Calculated properties

| Formula | Symmetry | Case | Functional | Remark | Result |
|---|---|---|---|---|---|
| orthorhombic PtCuO2 | Pmna, no. 53 | (110) surface plane, 4.9 Å film | r2SCAN meta-GGA | - | DOS within ~0.2 eV of E_F 0.591 states/eV per atom |
| tetragonal Th2Al | I4/mcm, no. 140 | (101) surface plane, 9.0 Å film | r2SCAN meta-GGA | - | DOS within ~0.2 eV of E_F 1.100 states/eV per atom |
| L10 CoPt | P4/mmm | (110) surface, 11.3 Å film | DFT (PBEsol) | - | DOS within ~0.2 eV of E_F 1.347 states/eV per atom; degree of spin polarisation around E_F -63.62 %; maximum site-projected spin moment 1.969 μB |
| Y2C electride | - | (11-20) surface plane, 5.3 Å film | DFT (PBEsol) | - | DOS within ~0.2 eV of E_F 1.173 states/eV per atom |
| Nb2C | - | (10-10) surface slab, about 11 Å thick | r2SCAN meta-GGA | - | DOS within ~0.2 eV of E_F 0.565 states/eV per atom |
| tetragonal SrPdCdGa2 | P4/nmm, no. 129 | (110) surface plane, 8.8 Å film | PBE+rVV10L | doubtful | DOS within ~0.2 eV of E_F 0.451 states/eV per atom |
| rhombohedral AgAl3 | R-3m, no. 166 | (010) surface plane, 8.7 Å film | r2SCAN meta-GGA | - | DOS within ~0.2 eV of E_F 0.345 states/eV per atom |
| trigonal CrMnTe2 | P-3m1, no. 164 | - | DFT (PBEsol) | - | DOS within ~0.2 eV of E_F 0.619 states/eV per atom; average band velocity magnitude at E_F 3.214 10⁵ m/s; degree of spin polarisation around E_F -1.92 %; maximum site-projected spin moment 3.594 μB |
| MoGe | P213 | (001) surface, 9.9 Å film | DFT (PBE) | - | DOS within ~0.2 eV of E_F 0.690 states/eV per atom |
| rutile VO2 | - | (100) surface plane, 4.6 Å film | DFT-LDA | - | DOS within ~0.2 eV of E_F 0.427 states/eV per atom; degree of spin polarisation around E_F 97.70 %; maximum site-projected spin moment 1.139 μB |
| monoclinic TaWMo3 | Cm, no. 8 | (010) surface plane, 8.9 Å film | r2SCAN meta-GGA | - | DOS within ~0.2 eV of E_F 0.724 states/eV per atom |
| tetragonal LaAgAl3 | I4mm, no. 107 | (100) surface plane, 8.7 Å film | DFT-LDA | - | DOS within ~0.2 eV of E_F 0.636 states/eV per atom |